Simulation summary

Task: estimate the ωB97M-V/SMD//B3LYP-D4 result for the fourth transition state in the aqueous cleavage of the Zr-O bond of Zr(OH)3-OSi(OH)3 (a cluster model of a silicate of Zr) by H2O2 (keeping its O-O bond) (3 further explicit waters, etchant at 1 mol/L, a path on which the metal first binds the new group; at this point: Zr-O breaks).
Answer: bond order (Wiberg) of the Zr–O linkage to the departing fragment 0.07, IAO charge on the central Zr atom 1.74 e and IAO charge on the leaving O -0.90 e

Q: What does HSE give for a defect pair of a C-for-Si substitution and an O-for-N substitution in beta-silicon nitride [P6_3/m] (charge 0, spin 1/2, on the N site with 3 Si at a mean 1.73 Å, about Cs symmetry, nucleus: N with 1 C at 1.46 Å and 2 Si at 1.76 to 1.78 Å, 1.46 Å from the atom with the most spin, mean of 2 alike)?
A: The principal component of A(¹⁴N) with the smallest absolute value is 2.52 MHz, the intermediate-magnitude principal value of the ¹⁴N hyperfine tensor is 2.74 MHz, the A(¹⁴N) principal value (largest in magnitude) is 10.6 MHz and the core-polarization correction to the ¹⁴N Fermi-contact hyperfine coupling is -1.35 MHz.

Task: estimate the PBEsol on rescaled r2SCAN geometries result for Br trapped at a vacancy of Al in CuAl2 [I4/mcm] (remark: not checked against measurements; the small cell strains the interstitial, raising its energy).
Answer: base-10 logarithm of the number of vacancies per host atom needed to bind half of the bromine atoms at 100 °C -30.2, base-10 logarithm of the number of vacancies per host atom needed to bind half of the bromine atoms at 400 °C -17.3 and base-10 logarithm of the number of vacancies per host atom needed to bind half of the bromine atoms at 800 °C -11.3

Q: What does RPBE give for the silicon monovacancy on the mixed rhodium–silicon termination of MnP-type RhSi(101) (top atoms shifted to the lowest form found in the cut's own cell) (remark: the same calculation in r2SCAN missed its lab check on pure metals' adatoms)?
A: The migration energy Em for motion along [010] is 0.51 eV and the sum of formation and migration energies for diffusion along [010], stoichiometric composition at 300 °C is 1.27 eV.

Task: estimate the r2SCAN ΔSCF on r2SCAN+rVV10 geometries result for a surface Ru atom (bonded to H and 9 Ru, and to B of the adsorbate; 0.1 Å above the adsorbate-free surface's top heavy atom; one of 3 alike) beside reacted B2H6 (split into B2H5 (on Ru) and H (on Ru)) on clean (0001) surface of ruthenium (coverage 0.99 per nm²) (remark: its lab check passed, but had no case like this; other products may be lower).
Answer: BE(Ru 3d5/2) relative to the Fermi edge with single-line experimental calibration 279.81 eV, Ru 3d5/2 chemical shift referenced to the substrate's own Ru 3d5/2 line -0.18 eV, Ru 3d5/2 initial-state shift vs. the substrate line -0.19 eV and final-state contribution to the Ru 3d5/2 core-level shift relative to the substrate peak 0.01 eV

Q: What does CCSD(T)//PBE0-D3(BJ) give for the gas-phase reaction RhCp(chd) + H2 → RhH(chd) + CpH (chd: 1,3-cyclohexadiene) (remark: not checked against measurements)?
A: The ΔH_298K for the reaction is 253.8 kJ/mol.

Q: What does r2SCAN+rVV10 give for the reaction O-H* + Hf(NEtMe)4 → O-Hf(NEtMe)3* + HNEtMe (first ligand exchange) on hydroxylated m-HfO2(-111), OH_t = 2.3 nm⁻² and OH_br = 2.3 nm⁻² (t = terminal, br = bridging) (1.31 nm² cell)?
A: The bond distance of the new Hf-O bond in the product state is 1.91 Å.

Task: estimate the HISS result for an O vacancy with added H near the interface of amorphous Al2O3 on amorphous SiO2 (1.2 Å into the amorphous Al2O3 from interface 1) (remark: one site in one model; the passivant doesn't stay bonded at the defect; includes a wider rearrangement of the stack; the same calculation in HSE06 missed its lab check).
Answer: (+3/+1) charge transition level above the VBM of amorphous Al2O3 2.82 eV

Q: What does r2SCAN+rVV10 give for isolated Ni_ad on pseudomorphic Ni_2ML/Cu(111) (remark: this method missed its lab check on metal adatoms; the added element's arrangement is assumed)?
A: The adatom adsorption energy, E_ads = E(slab+atom) − E(slab) − E(atom) is -3.552 eV.

Q: What does rev-vdW-DF2 on r2SCAN+rVV10 geometries give for one Mn atom on a perfect, vacancy-free 1T-ZrS2 ML sheet (freestanding) (remark: not checked against measurements)?
A: The through-plane migration barrier across the sheet from the landing site is 2.55 eV.

Task: estimate the r²SCAN result for substitutional H on an O site (H_O) in amorphous InGaZnO4 quenched at 270 K/ps (charge +1, with H bonded to In at 1.92 Å, In at 2.06 Å, and 2.62 Å from the nearest O) (remark: a learned potential made the glass; this method's wavenumbers just missed their lab check).
Answer: frequency of the highest harmonic H mode 1214 cm^-1 and Bader charge of the hydrogen atom -0.46 e

Task: estimate the LAK on r2SCAN geometries result for an In atom (bonded to 5 O; 2.97 Å from the defect) at an O vacancy holding two H (charge 0; as two H on metals; the missing O was bonded to 2 Ga and 1 Zn; nearest metals Ga at 1.9 Å, Zn at 1.9 Å, Ga at 2.2 Å, Ga at 2.8 Å and In at 3.6 Å) in amorphous InGaZnO_x (In/Ga/Zn molar ratio 2/1/1) (remark: such values missed their lab check, which had only other elements; a learned potential made the glass; includes a lasting rearrangement of the glass).
Answer: ¹¹⁵In nuclear quadrupole coupling constant (C_Q) 186 MHz

Task: estimate the ωB97M-V/C-PCM//B3LYP-D4 result for the aqueous cleavage of the Si-O bond of Si(CH2NH2)(OH)2-OSiH3 (a cluster model of a low-k film or a silane's monolayer) by OH⁻ (3 further explicit waters, etchant at 1 mol/L, associative path) (remark: this method missed its lab check).
Answer: ΔG of the reactant complex vs. separated reactants (25 °C) -59.9 kJ/mol, ΔG at 25 °C from the separated reactants to the first transition state (Si–O bond formation with hydrogen transfer) -2.1 kJ/mol, free energy of the adduct intermediate relative to the isolated reactants at 25 °C -32.6 kJ/mol, Gibbs energy at 25 °C of the second transition state, where the silicon–oxygen bond breaks, referenced to infinitely separated reactants -15.4 kJ/mol and free energy of the product complex with respect to the isolated reactants at 25 °C -45.5 kJ/mol

Q: What does ωB97M-V//ωB97X-D3(BJ) give for vapor-phase FeBr2(CO)2 splitting into neutral FeBr2(CO) and CO fragments (remark: not checked against measurements)?
A: The BDE at 0 K is 0.51 eV.

Q: What does rev-vdW-DF2 give for MeSH adsorbed on bare W(110) (coverage 0.88 per nm², intact) (remark: the same calculation in r2SCAN+rVV10 missed its lab check; at best metastable, as a reacted form is lower in r2SCAN+rVV10)?
A: The adsorption energy, defined as E(adsorbate/surface) − E(surface) − E(free adsorbate) is -1.66 eV.

Task: estimate the rev-vdW-DF2//r2SCAN+rVV10 result for the etch step *PtCl + *Cl → PtCl2(g) (the Pt is an adatom, and takes Cl from the terrace) on Pt(111) with 3.7 Cl per nm² on its terrace (1.07 nm² cell) (remark: not checked against measurements; its electronic state is in doubt; the open-shell product is less sure).
Answer: net reaction energy after product desorption 2.75 eV, E_des of the gaseous product 2.99 eV and energy to desorb the gaseous product from its lowest-energy adsorbed form found 3.25 eV